First-principles data

Compound & System & Method & Remark & s contribution to the local spin moment in the PAW sphere [electrons] & p-orbital spin population in the atom's PAW sphere [electrons] & d-projected spin population within the atomic PAW sphere [electrons] \\
\hline
InGaZnO$_{4}$ (amorphous, quench rate = 270 K/ps) & In atom (neighbours O at 2.09, 2.09, 2.11, 2.18 and 2.24 Å; nearest metal In at 3.10 Å; 7.96 Å from the defect) at an O vacancy holding one H (charge 0; as H on metal; the missing O was bonded to 2 In, 1 Ga and 1 Zn; nearest metals Ga at 1.8 Å, Zn at 1.8 Å, In at 2.3 Å, In at 3.5 Å and In at 3.6 Å) & LAK on r2SCAN geometries & a learned potential made the glass; this form is never the stable one in HSE06 & 0.001 & 0.002 & 0.001 \\
amorphous InGaZnO_x (In/Ga/Zn molar ratio 1/3/6) & Zn atom (neighbours O at 1.93, 1.97 and 2.06 Å; nearest metal Ga at 2.97 Å; 1.91 Å from the defect) at an O vacancy (charge +1; the missing O was bonded to 1 Ga and 3 Zn; nearest metals Ga at 1.8 Å, Zn at 1.9 Å, Zn at 2.3 Å, Zn at 2.7 Å and Zn at 3.0 Å) & HSE06 on r2SCAN geometries & a learned potential made the glass; this form is never the stable one in HSE06 & 0.031 & 0.038 & 0.011 \\
amorphous InGaO_x (In/Ga = 1/2) & In atom (neighbours O at 2.08, 2.10, 2.13 and 2.20 Å; nearest metal Ga at 3.16 Å; 2.15 Å from the defect) at an O vacancy (charge +1; the missing O was bonded to 1 In and 2 Ga; nearest metals Ga at 1.7 Å, In at 2.1 Å, Ga at 2.5 Å, In at 3.1 Å and Ga at 3.6 Å) & r2SCAN & a learned potential made the glass; this form is never the stable one in HSE06 & 0.047 & 0.043 & 0.010 \\
amorphous InGaO_x (In/Ga = 1/5) & Ga atom (neighbours O at 1.88, 1.90 and 1.92 Å; nearest metal Ga at 3.08 Å; 1.9 Å from the defect) with the most spin in its sphere at an O vacancy holding one H (charge 0; as H on metal; the missing O was bonded to 1 In and 3 Ga; nearest metals Ga at 1.9 Å, Ga at 2.1 Å, In at 2.3 Å, Ga at 2.3 Å and In at 3.5 Å) & r2SCAN & a learned potential made the glass; it may ionize in a larger cell; this form is never the stable one in HSE06 & 0.163 & 0.096 & 0.008 \\